Computed values

| Compound | Space group | Case | Method | Surface energy [J/m2] |
|---|---|---|---|---|
| Cs2PtTe2 | C2/m | (231) surface | r²SCAN+rVV10 | 0.41 |